Task: estimate the r2SCAN+rVV10 result for the etch step (*N)3SiF + H2O(g) → (*N)2SiF(OH) + *NH (H2O breaking the Si-N back bond) on β-Si₃N₄(101̄0) with 4.5 × 10¹⁴ NH₂/cm² and 4.5 × 10¹⁴ NH/cm² (simulation cell of 1.32 nm²).
Answer: ZPE correction to the reactant adsorption energy 0.08 eV

Task: estimate the r2SCAN+rVV10 result for the ligand transfer F* + TiCl4 → Cl* + TiFCl3, which hands Cl to a top La atom (originally bonded to 9 F; already with 2 Cl in place of as many F) on (0001)-oriented LaF₃ surface (surface area of 1.33 nm² per cell).
Answer: zero-point correction to the adsorption energy before reaction 0.03 eV